Computed values

Q: What does RPBE//rev-vdW-DF2 give for SiH2CH2CHCH2 dissociation into CH2CHCH2 and SiH2 on the Ni-terminated (100) surface of δ-Ni2Si (lattice axes b < a < c)?
A: The energy barrier for the surface reaction from the adsorbed initial state is 1.20 eV.

Q: What does optB88-vdW//rev-vdW-DF2 give for CH3CHO(a) → CH3CO(a) + H(a) on the Ir(211) facet (remark: the same calculation in rev-vdW-DF2 missed its lab check)?
A: The energy barrier for the surface reaction from the adsorbed initial state is 0.06 eV and the transition-state energy referenced to the vapour-phase reactant is -1.58 eV.